DFT results

We ran DFT-LDA on VTaN2 [P31m] (remark: doubtful: it includes the strain energy of another functional's geometry) and found that its E_form is -1.7 eV per atom.
When La3Au3Sb2AsH3 [R3] is calculated with GGA-PBEsol, the E_form is -0.8 eV per atom.
When Mg5HgS3Se3 [P3m1] is calculated with r²SCAN+D3(BJ), the E_form is -1.3 eV per atom.
When PbZnAg2Te4 [I-4] is calculated with SevenNet-0 (machine-learned potential), the E_form is -0.2 eV per atom.
When Nb2MoAlC2 [P63mc] is calculated with PET-OMAD-S (machine-learned potential), the E_form is -0.5 eV per atom.
When InMo4B2P [P-6m2] is calculated with MACE-MPA-0 (machine-learned potential), the E_form is -0.3 eV per atom.
When Cu2CdSiS2Te2 [C2] is calculated with MACE-MPA-0 (machine-learned potential), the E_form is -0.3 eV per atom.
We ran PET-MAD-S 1.6 (machine-learned potential) on YLaCd [Cmcm] and found that its E_form is -0.2 eV per atom.